Q: What does r²SCAN give for monoclinic Y2GaGe (space group P2_1/m)?
A: The field gradient Vzz (Ga) is -6.77 ×10²¹ V/m², the field gradient's asymmetry (Ga) is 0.69, the quadrupole coupling size (Ga) is 28.0 MHz, the highest NQR line (Ga) is 15.1 MHz, the field gradient Vzz (Ge) is -5.02 ×10²¹ V/m² and the field gradient's asymmetry (Ge) is 0.22.

Task: estimate the r²SCAN result for tetragonal Ag2ZnSn (space group P4/mmm).
Answer: electrons per atom (filled shells, Sn 5p) 3.4 and band centre from the Fermi level (filled shells, Sn 5p) -3.47 eV

Task: estimate the r²SCAN result for orthorhombic HfNiZn2 (space group Cmcm).
Answer: interband ε2 (3 eV) 14 and interband ε2 (5 eV) 7.1

Task: estimate the r²SCAN result for orthorhombic SrMg3Si3 (space group Cmcm).
Answer: electrons per atom (filled shells, Si 3p) 4.0 and band centre from the Fermi level (filled shells, Si 3p) -3.04 eV

Task: estimate the r2SCAN+rVV10 result for monoclinic C12H12F6N2O4Si (space group P2_1/c).
Answer: hole mass (at 9° from the normal to the bc plane) 20 m_e and hole mass (along b) 33 m_e

Task: estimate the r²SCAN result for tetragonal Nb2AuAl (space group I4/mmm).
Answer: plasma frequency 5.00 eV, rms Fermi velocity 4.79 ×10⁵ m/s, resistivity times mean free path 10.9 ×10⁻¹⁶ Ω m², lowest plasma frequency 4.35 eV, highest plasma frequency 5.29 eV and resistivity times mean free path along best axis 9.46 ×10⁻¹⁶ Ω m²

Q: What does r2SCAN+U give for monoclinic SrMoSiO5 (space group C2/c)?
A: The Neel temperature is 87 K, the mean field temperature is 396 K, the Curie Weiss temperature is 373 K, the magnon bandwidth is 211 meV, the fastest magnon speed is 9.0 km/s and the slowest magnon speed is 1.4 km/s.

Task: estimate the r2SCAN+rVV10 result for trigonal YbZn2Sb2 (space group P-3m1).
Answer: band centre from the Fermi level (filled shells, Sb 5s) -10.21 eV, electrons per atom (filled shells, Sb 5p) 4.3 and band centre from the Fermi level (filled shells, Sb 5p) -3.31 eV

Task: estimate the r²SCAN result for tetragonal Hf4PtAg (space group P4/mmm).
Answer: volume 20 Å³/atom

Task: estimate the r²SCAN result for ZrRhPtAu (space group Pmmm) (remark: metallic, and in good metals electrons carry most of the heat).
Answer: bulk over shear modulus 2.18, longitudinal sound speed 4.83 km/s, transverse sound speed 2.57 km/s, mean sound speed 2.87 km/s, Debye temperature 337 K and minimum lattice thermal conductivity 0.86 W/(m K)

Q: What does r²SCAN give for tetragonal HfCrIr2 (space group P4/mmm)?
A: The states at Fermi level with spin-orbit coupling is 0.42 per eV per atom and the cohesive energy with spin-orbit coupling is 6.26 eV/atom.

Q: What does r²SCAN give for tetragonal BaCuS2 (space group P4/nmm)?
A: The mean interband ε2 from 800 to 2500 nm is 2.6.

Q: What does r2SCAN+rVV10 give for triclinic GeTeSe (space group P1)?
A: The elastic constant (C44) is 3.7 GPa, the elastic constant (C55) is 6.3 GPa, the elastic constant (C66) is 9.8 GPa, the elastic constant (C14) is 3.6 GPa, the elastic constant (C15) is 0.7 GPa and the elastic constant (C16) is -0.4 GPa.

Q: What does r²SCAN give for cubic CrMnCoGe (space group F-43m)?
A: The electrons per atom (filled shells, Cr 3d) is 5.1, the band centre from the Fermi level (filled shells, Cr 3d) is -2.12 eV, the electrons per atom (filled shells, Mn 3d) is 5.9, the band centre from the Fermi level (filled shells, Mn 3d) is -2.46 eV, the electrons per atom (filled shells, Co 3d) is 7.9 and the band centre from the Fermi level (filled shells, Co 3d) is -2.33 eV.

Q: What does r2SCAN+rVV10 shifted to the HSE06 gap give for monoclinic BaCaSiS4 (space group P2_1/m)?
A: The refractive index at 589 nm (along b) is 2.23, the refractive index at 589 nm (nearly perpendicular to the bc plane) is 2.24 and the refractive index at 589 nm (at 6° from c) is 2.27.

Q: What does r²SCAN give for monoclinic Zr(Se2O5)(SeO4) (space group Cc)?
A: The elastic constant (C46) is 8.5 GPa.

Task: estimate the r²SCAN result for orthorhombic Ca6CuZn2 (space group Immm).
Answer: nearest neighbours (Zn–Zn) 2.44 Å, nearest neighbours (Ca–Zn) 3.02 Å and nearest neighbours (Ca–Cu) 3.18 Å

Q: What does r²SCAN give for Ir4InSb12 (space group Im-3)?
A: The mean Bader charge (Ir) is -0.84 e, the mean Bader charge (In) is 0.43 e and the mean Bader charge (Sb) is 0.25 e.

Q: What does r²SCAN give for hexagonal BaCu2Al3 (space group P6/mmm)?
A: The volume is 19 Å³/atom.

Q: What does r2SCAN+rVV10 give for orthorhombic NaTl4Br5 (space group Immm)?
A: The calculated least direct gap is 2.59 eV and the calculated band gap with spin-orbit coupling is 2.08 eV.

Task: estimate the r²SCAN result for triclinic Rb2HgB9Se9 (space group P-1).
Answer: bulk over shear modulus 2.83, longitudinal sound speed 2.22 km/s, transverse sound speed 1.09 km/s, mean sound speed 1.22 km/s, Debye temperature 125 K and minimum lattice thermal conductivity 0.29 W/(m K)

Q: What does HSE give for Ba2YbReO6 (space group Fm-3m)?
A: The calculated least direct gap is 0.73 eV.

Q: What does r²SCAN give for monoclinic Y3Pd7Si4 (space group C2/m)?
A: The elastic constant (C46) is -2.6 GPa.

Task: estimate the r2SCAN+rVV10 result for orthorhombic FrLaMnSe3 (space group Cmcm).
Answer: field gradient Vzz (Fr) 10.0 ×10²¹ V/m², field gradient's asymmetry (Fr) 0.51, field gradient Vzz (La) 6.55 ×10²¹ V/m², field gradient's asymmetry (La) 0.22, quadrupole coupling size (La) 32.6 MHz and highest NQR line (La) 6.95 MHz

Task: estimate the r2SCAN+rVV10 result for Tl4Se2S (space group Cmcm).
Answer: absorption of a small sphere in water (400 to 700 nm) 9.9 μm²/μm³ and absorption of a small sphere in water (700 to 1350 nm) 5.3 μm²/μm³

Q: What does r²SCAN give for monoclinic Ni5Sb2 (space group C2/m) (remark: metallic, and in good metals electrons carry most of the heat)?
A: The bulk over shear modulus is 2.91, the longitudinal sound speed is 5.03 km/s, the transverse sound speed is 2.44 km/s, the mean sound speed is 2.75 km/s, the Debye temperature is 345 K and the minimum lattice thermal conductivity is 0.98 W/(m K).

Task: estimate the r2SCAN+U result for monoclinic Li3BiMnO6 (space group C2).
Answer: distance to the next valence band of its spin 0.06 eV

Q: What does r²SCAN give for tetragonal Mg15In4Ga (space group P4/mmm)?
A: The field gradient Vzz (Ga) is 0.27 ×10²¹ V/m², the field gradient's asymmetry (Ga) is 0.00, the quadrupole coupling size (Ga) is 1.11 MHz and the highest NQR line (Ga) is 0.555 MHz.

Q: What does r²SCAN give for monoclinic KEr(SO4)2 (space group P2_1/c)?
A: The field gradient Vzz (K) is -2.55 ×10²¹ V/m², the field gradient's asymmetry (K) is 0.48, the quadrupole coupling size (K) is 3.72 MHz and the highest NQR line (K) is 1.93 MHz.

Q: What does r2SCAN+U give for Fe2B2O5 (space group P-1)?
A: The electron mass (at 31° from the normal to the bc plane) is 1.1 m_e, the electron mass (at 23° from the normal to the ab plane) is 1.8 m_e and the electron mass (at 20° from b) is 2.3 m_e.

Q: What does r2SCAN+rVV10 give for tetragonal NaAm5Se8 (space group I-4)?
A: The volume is 24 Å³/atom.

Q: What does r²SCAN give for monoclinic SrHfF6 (space group P2_1/c)?
A: The bulk over shear modulus is 2.91, the longitudinal sound speed is 3.91 km/s, the transverse sound speed is 1.90 km/s, the mean sound speed is 2.13 km/s, the Debye temperature is 252 K and the minimum lattice thermal conductivity is 0.67 W/(m K).